Simulation summary

Task: estimate the r2SCAN meta-GGA result for fcc Ir Σ5 (210)[001] symmetric tilt grain boundary with F segregant (occupying Ir lattice sites, 6.05 solutes per nm²) (remark: the solute changed the boundary's structure).
Answer: nearest-neighbor F-Ir distance (shortest) 2.09 Å, Bader-analysis charge state of the fluorine solute (negative = electrons gained) -0.67 e and grain boundary expansion relative to the clean boundary, measured along the boundary normal -0.38 Å